{"compound": "a-In-Ga-O (cation ratio In:Ga = 2:1)", "system": "In atom (bonded to 6 O; 3.06 Å from the defect) at interstitial H (charge -1; as H on metal; nearest metals In at 1.9 Å, Ga at 2.4 Å, In at 2.6 Å, Ga at 2.9 Å and In at 3.0 Å)", "method": "r2SCAN", "remark": "not checked against measurements; a learned potential made the glass; usually not the lowest form at this charge; without the cell's charged background, about 0.2 eV higher per unit of positive charge; with the core hole its sign may differ", "In 1s binding energy shift in the initial-state approximation, relative to the In mean in the pristine film [eV]": 0.55, "In 1s BE shift (initial state only, same atom, defective minus pristine) [eV]": 0.17}
{"compound": "a-In-Ga-O (cation ratio In:Ga = 1:1)", "system": "In atom (bonded to 7 O; 3.23 Å from the defect) at interstitial H (charge +1; as a hydroxyl; nearest metals Ga at 2.3 Å, Ga at 2.3 Å, Ga at 2.5 Å, Ga at 2.9 Å and In at 3.2 Å)", "method": "r2SCAN", "remark": "not checked against measurements; a learned potential made the glass; without the cell's charged background, about 0.2 eV higher per unit of positive charge; with the core hole its sign may differ", "In 1s binding energy shift in the initial-state approximation, relative to the In mean in the pristine film [eV]": 0.08, "In 1s BE shift (initial state only, same atom, defective minus pristine) [eV]": 0.27}
{"compound": "amorphous In-Ga-Zn oxide (In:Ga:Zn = 1:3:2)", "system": "In atom (bonded to 5 O; 3.93 Å from the defect) at an O vacancy holding one H (charge -1; as H on metal; the missing O was bonded to 2 In, 1 Ga and 1 Zn; nearest metals Ga at 1.8 Å, In at 1.9 Å, Zn at 2.6 Å, In at 3.0 Å and Ga at 3.6 Å)", "method": "r2SCAN", "remark": "not checked against measurements; a learned potential made the glass; it may ionize in a larger cell; metals trap two of the electrons, and in HSE06 such forms are almost never as stable as charge +1; without the cell's charged background, about 0.2 eV higher per unit of positive charge; with the core hole its sign may differ", "In 1s binding energy shift in the initial-state approximation, relative to the In mean in the pristine film [eV]": 0.22, "In 1s BE shift (initial state only, same atom, defective minus pristine) [eV]": -0.10}
{"compound": "amorphous phase of In-Ga-Zn-O with 4:1:1 cation stoichiometry", "system": "In atom (bonded to 5 O; 3.90 Å from the defect) at an O vacancy (charge 0; the missing O was bonded to 3 In and 1 Zn; nearest metals Zn at 1.9 Å, In at 2.0 Å, In at 2.1 Å, In at 2.3 Å and In at 3.7 Å)", "method": "r2SCAN", "remark": "not checked against measurements; a learned potential made the glass; it may ionize in a larger cell; with the core hole its sign may differ", "In 1s binding energy shift in the initial-state approximation, relative to the In mean in the pristine film [eV]": 0.39, "In 1s BE shift (initial state only, same atom, defective minus pristine) [eV]": 0.06}
{"compound": "amorphous phase of In-Ga-Zn-O with 2:1:2 cation stoichiometry", "system": "In atom (bonded to 6 O; 3.77 Å from the defect) at an O vacancy holding one H (charge +1; as H on metal; the missing O was bonded to 2 In, 1 Ga and 1 Zn; nearest metals Zn at 1.9 Å, In at 2.2 Å, Ga at 2.4 Å, In at 2.6 Å and Zn at 3.1 Å)", "method": "r2SCAN", "remark": "not checked against measurements; a learned potential made the glass; without the cell's charged background, about 0.2 eV higher per unit of positive charge; with the core hole its sign may differ", "In 1s binding energy shift in the initial-state approximation, relative to the In mean in the pristine film [eV]": 0.52, "In 1s BE shift (initial state only, same atom, defective minus pristine) [eV]": 0.01}
{"compound": "a-In-Zn-O (cation ratio In:Zn = 1:2)", "system": "In atom (bonded to 5 O; to 6 O without the defect; 3.17 Å from the defect) at an O vacancy holding one H (charge +1; as H on metal; the missing O was bonded to 3 In and 1 Zn; nearest metals Zn at 2.1 Å, In at 2.1 Å, In at 2.6 Å, In at 3.1 Å and In at 3.2 Å)", "method": "r2SCAN", "remark": "not checked against measurements; a learned potential made the glass; without the cell's charged background, about 0.2 eV higher per unit of positive charge; with the core hole its sign may differ", "In 1s binding energy shift in the initial-state approximation, relative to the In mean in the pristine film [eV]": -0.03, "In 1s BE shift (initial state only, same atom, defective minus pristine) [eV]": -0.06}
{"compound": "amorphous phase of In-Ga-Zn-O with 5:1:3 cation stoichiometry", "system": "In atom (bonded to 6 O; 2.38 Å from the defect) at an O vacancy (charge +2; the missing O was bonded to 4 In; nearest metals In at 2.2 Å, In at 2.4 Å, In at 2.4 Å, In at 2.4 Å and Zn at 3.6 Å)", "method": "r2SCAN", "remark": "not checked against measurements; a learned potential made the glass; without the cell's charged background, about 0.2 eV higher per unit of positive charge; with the core hole its sign may differ", "In 1s binding energy shift in the initial-state approximation, relative to the In mean in the pristine film [eV]": 0.00, "In 1s BE shift (initial state only, same atom, defective minus pristine) [eV]": 0.16}
{"compound": "a-InGaZnO4 obtained at a quenching rate of 3 K ps⁻¹", "system": "In atom (bonded to 6 O; 3.28 Å from the defect) at interstitial H (charge -1; as H on metal; nearest metals In at 1.9 Å, Zn at 1.9 Å, Zn at 2.5 Å, In at 3.2 Å and In at 3.3 Å)", "method": "r2SCAN", "remark": "not checked against measurements; a learned potential made the glass; usually not the lowest form at this charge; includes a lasting rearrangement of the glass; without the cell's charged background, about 0.2 eV higher per unit of positive charge; with the core hole its sign may differ", "In 1s binding energy shift in the initial-state approximation, relative to the In mean in the pristine film [eV]": 0.09, "In 1s BE shift (initial state only, same atom, defective minus pristine) [eV]": -0.05}
{"compound": "amorphous In-Ga-Zn oxide (In:Ga:Zn = 10:1:1)", "system": "In atom (bonded to 5 O; 2.57 Å from the defect) at interstitial H (charge -1; as a hydroxyl; nearest metals In at 2.4 Å, In at 2.5 Å, In at 2.6 Å, In at 2.7 Å and In at 2.9 Å)", "method": "r2SCAN", "remark": "not checked against measurements; a learned potential made the glass; the structure isn't a minimum in HSE06; it may ionize in a larger cell; metals trap two of the electrons, and in HSE06 such forms are almost never as stable as charge +1; includes a lasting rearrangement of the glass; without the cell's charged background, about 0.2 eV higher per unit of positive charge; with the core hole its sign may differ", "In 1s binding energy shift in the initial-state approximation, relative to the In mean in the pristine film [eV]": 0.16, "In 1s BE shift (initial state only, same atom, defective minus pristine) [eV]": 0.11}
{"compound": "amorphous phase of In-Ga-Zn-O with 3:1:1 cation stoichiometry", "system": "In atom (with a share of the trapped electrons; neighbours O at 2.08, 2.16 and 2.18 Å; nearest metal Ga at 2.69 Å; 3.93 Å from the defect) at interstitial H (charge -1; as a hydroxyl; nearest metals In at 2.4 Å, In at 2.5 Å, In at 2.9 Å, Ga at 2.9 Å and Ga at 3.3 Å)", "method": "r2SCAN", "remark": "not checked against measurements; a learned potential made the glass; metals trap two of the electrons, and in HSE06 such forms are almost never as stable as charge +1; without the cell's charged background, about 0.2 eV higher per unit of positive charge; with the core hole its sign may differ", "In 1s binding energy shift in the initial-state approximation, relative to the In mean in the pristine film [eV]": 0.02, "In 1s BE shift (initial state only, same atom, defective minus pristine) [eV]": -0.15}
{"compound": "amorphous phase of In-Ga-Zn-O with 1:2:1 cation stoichiometry", "system": "In atom (with a share of the trapped electrons; neighbours O at 2.10, 2.16 and 2.35 Å; nearest metal Zn at 2.76 Å; 2.58 Å from the defect) at interstitial H (charge -1; as a hydroxyl; nearest metals Ga at 2.4 Å, Zn at 2.5 Å, Zn at 2.5 Å, In at 2.6 Å and Ga at 2.8 Å)", "method": "r2SCAN", "remark": "not checked against measurements; a learned potential made the glass; metals trap two of the electrons, and in HSE06 such forms are almost never as stable as charge +1; without the cell's charged background, about 0.2 eV higher per unit of positive charge; with the core hole its sign may differ", "In 1s binding energy shift in the initial-state approximation, relative to the In mean in the pristine film [eV]": 0.22, "In 1s BE shift (initial state only, same atom, defective minus pristine) [eV]": 0.18}
{"compound": "amorphous In-Ga-Zn oxide (In:Ga:Zn = 2:3:1)", "system": "In atom (with a share of the trapped electrons; neighbours O at 2.15, 2.17, 2.18, 2.22 and 2.31 Å; nearest metal Ga at 2.84 Å; 2.53 Å from the defect) at an O vacancy holding one H (charge -1; as H on metal; the missing O was bonded to 1 In and 2 Ga; nearest metals Ga at 1.6 Å, Ga at 2.2 Å, In at 2.5 Å, Ga at 2.7 Å and Ga at 3.5 Å)", "method": "r2SCAN", "remark": "not checked against measurements; a learned potential made the glass; it may ionize in a larger cell; metals trap two of the electrons, and in HSE06 such forms are almost never as stable as charge +1; without the cell's charged background, about 0.2 eV higher per unit of positive charge; with the core hole its sign may differ", "In 1s binding energy shift in the initial-state approximation, relative to the In mean in the pristine film [eV]": 0.36, "In 1s BE shift (initial state only, same atom, defective minus pristine) [eV]": 0.09}
{"compound": "amorphous phase of In-Ga-Zn-O with 5:1:6 cation stoichiometry", "system": "In atom (bonded to 5 O; to 6 O without the defect; 2.67 Å from the defect) at an O vacancy (charge +2; the missing O was bonded to 2 In and 2 Zn; nearest metals In at 2.5 Å, Zn at 2.6 Å, Zn at 2.6 Å, Zn at 2.6 Å and In at 2.7 Å)", "method": "r2SCAN", "remark": "not checked against measurements; a learned potential made the glass; without the cell's charged background, about 0.2 eV higher per unit of positive charge; with the core hole its sign may differ", "In 1s binding energy shift in the initial-state approximation, relative to the In mean in the pristine film [eV]": 0.25, "In 1s BE shift (initial state only, same atom, defective minus pristine) [eV]": 0.08}
{"compound": "amorphous phase of In-Ga-Zn-O with 2:2:1 cation stoichiometry", "system": "In atom (bonded to 6 O; 3.98 Å from the defect) at interstitial H (charge -1; as H on metal; nearest metals Zn at 1.6 Å, In at 2.0 Å, In at 3.3 Å, Ga at 3.4 Å and In at 3.6 Å)", "method": "r2SCAN", "remark": "not checked against measurements; a learned potential made the glass; usually not the lowest form at this charge; includes a lasting rearrangement of the glass; without the cell's charged background, about 0.2 eV higher per unit of positive charge; with the core hole its sign may differ", "In 1s binding energy shift in the initial-state approximation, relative to the In mean in the pristine film [eV]": -0.23, "In 1s BE shift (initial state only, same atom, defective minus pristine) [eV]": -0.07}
{"compound": "In2O3 in the amorphous phase", "system": "In atom (bonded to 6 O; 3.85 Å from the defect) at an O vacancy holding one H (charge +1; as H on metal; the missing O was bonded to 3 In; nearest metals In at 2.1 Å, In at 2.3 Å, In at 3.1 Å, In at 3.7 Å and In at 3.9 Å)", "method": "r2SCAN", "remark": "not checked against measurements; a learned potential made the glass; includes a lasting rearrangement of the glass; without the cell's charged background, about 0.2 eV higher per unit of positive charge; with the core hole its sign may differ", "In 1s binding energy shift in the initial-state approximation, relative to the In mean in the pristine film [eV]": -0.16, "In 1s BE shift (initial state only, same atom, defective minus pristine) [eV]": 0.14}
{"compound": "a-In-Zn-O (cation ratio In:Zn = 1:1)", "system": "In atom (bonded to 5 O and 1 H; to 6 O without the defect; 1.86 Å from the defect) at an O vacancy holding two H (charge 0; as two H on metals; the missing O was bonded to 3 In and 1 Zn; nearest metals Zn at 1.9 Å, In at 2.1 Å, In at 2.2 Å, In at 2.7 Å and Zn at 3.2 Å)", "method": "r2SCAN", "remark": "not checked against measurements; a learned potential made the glass; with the core hole its sign may differ", "In 1s binding energy shift in the initial-state approximation, relative to the In mean in the pristine film [eV]": -0.24, "In 1s BE shift (initial state only, same atom, defective minus pristine) [eV]": 0.20}
{"compound": "amorphous phase of In-Ga-Zn-O with 2:1:1 cation stoichiometry", "system": "In atom (bonded to 5 O and 1 H; to 6 O without the defect; 2.25 Å from the defect) at an O vacancy holding two H (charge 0; as two H on metals; the missing O was bonded to 3 In and 1 Zn; nearest metals In at 2.0 Å, In at 2.2 Å, In at 2.3 Å, Zn at 3.1 Å and Ga at 3.6 Å)", "method": "r2SCAN", "remark": "not checked against measurements; a learned potential made the glass; with the core hole its sign may differ", "In 1s binding energy shift in the initial-state approximation, relative to the In mean in the pristine film [eV]": 0.07, "In 1s BE shift (initial state only, same atom, defective minus pristine) [eV]": 0.36}
{"compound": "amorphous In-Ga-Zn oxide (In:Ga:Zn = 3:2:1)", "system": "In atom (bonded to 6 O; 3.99 Å from the defect) at an O vacancy holding two H (charge 0; as two H on metals; the missing O was bonded to 2 In and 1 Zn; nearest metals In at 2.0 Å, Zn at 2.3 Å, In at 2.4 Å, Ga at 2.8 Å and Ga at 3.4 Å)", "method": "r2SCAN", "remark": "not checked against measurements; a learned potential made the glass; with the core hole its sign may differ", "In 1s binding energy shift in the initial-state approximation, relative to the In mean in the pristine film [eV]": -0.63, "In 1s BE shift (initial state only, same atom, defective minus pristine) [eV]": 0.17}
{"compound": "amorphous phase of In-Ga-Zn-O with 1:1:2 cation stoichiometry", "system": "In atom (with a share of the trapped electrons; neighbours O at 2.16, 2.19, 2.30, 2.56 and 2.57 Å; nearest metal Zn at 2.77 Å; 2.01 Å from the defect) at an O vacancy (charge 0; the missing O was bonded to 2 In and 2 Zn; nearest metals Zn at 1.7 Å, In at 2.0 Å, In at 2.1 Å, Zn at 2.4 Å and In at 3.2 Å)", "method": "r2SCAN", "remark": "not checked against measurements; a learned potential made the glass; with the core hole its sign may differ", "In 1s binding energy shift in the initial-state approximation, relative to the In mean in the pristine film [eV]": 0.49, "In 1s BE shift (initial state only, same atom, defective minus pristine) [eV]": 0.38}
{"compound": "amorphous phase of In-Ga-Zn-O with 3:1:2 cation stoichiometry", "system": "In atom (with a share of the trapped electrons; neighbours O at 2.16, 2.17 and 2.18 Å; nearest metal Zn at 3.11 Å; 2.23 Å from the defect) at an O vacancy holding one H (charge -1; as H on metal; the missing O was bonded to 2 In and 1 Ga; nearest metals Ga at 1.8 Å, In at 2.2 Å, In at 2.4 Å, Ga at 3.4 Å and Zn at 3.5 Å)", "method": "r2SCAN", "remark": "not checked against measurements; a learned potential made the glass; it may ionize in a larger cell; metals trap two of the electrons, and in HSE06 such forms are almost never as stable as charge +1; without the cell's charged background, about 0.2 eV higher per unit of positive charge; with the core hole its sign may differ", "In 1s binding energy shift in the initial-state approximation, relative to the In mean in the pristine film [eV]": -0.06, "In 1s BE shift (initial state only, same atom, defective minus pristine) [eV]": -0.43}
{"compound": "amorphous phase of In-Ga-Zn-O with 4:2:3 cation stoichiometry", "system": "In atom (bonded to 5 O and 1 H; to 6 O without the defect; 2.01 Å from the defect) at interstitial H (charge -1; as H on metal; nearest metals In at 2.0 Å, In at 2.0 Å, In at 2.3 Å, Zn at 3.0 Å and Zn at 3.0 Å)", "method": "r2SCAN", "remark": "not checked against measurements; a learned potential made the glass; usually not the lowest form at this charge; includes a lasting rearrangement of the glass; without the cell's charged background, about 0.2 eV higher per unit of positive charge; with the core hole its sign may differ", "In 1s binding energy shift in the initial-state approximation, relative to the In mean in the pristine film [eV]": 0.23, "In 1s BE shift (initial state only, same atom, defective minus pristine) [eV]": 0.31}
{"compound": "amorphous In-Zn oxide (In:Zn = 2:1)", "system": "In atom (bonded to 6 O; 3.69 Å from the defect) at an O vacancy (charge 0; the missing O was bonded to 3 In; nearest metals In at 1.4 Å, In at 2.1 Å, In at 2.4 Å, In at 3.3 Å and In at 3.3 Å)", "method": "r2SCAN", "remark": "not checked against measurements; a learned potential made the glass; with the core hole its sign may differ", "In 1s binding energy shift in the initial-state approximation, relative to the In mean in the pristine film [eV]": -0.36, "In 1s BE shift (initial state only, same atom, defective minus pristine) [eV]": 0.04}
{"compound": "amorphous phase of In-Ga-Zn-O with 1:3:6 cation stoichiometry", "system": "In atom (bonded to 5 O; to 6 O without the defect; 2.12 Å from the defect) at an O vacancy (charge +2; the missing O was bonded to 1 In and 2 Zn; nearest metals In at 2.1 Å, Zn at 2.3 Å, Zn at 3.0 Å, Ga at 3.3 Å and Zn at 3.4 Å)", "method": "r2SCAN", "remark": "not checked against measurements; a learned potential made the glass; without the cell's charged background, about 0.2 eV higher per unit of positive charge; with the core hole its sign may differ", "In 1s binding energy shift in the initial-state approximation, relative to the In mean in the pristine film [eV]": 0.94, "In 1s BE shift (initial state only, same atom, defective minus pristine) [eV]": 0.73}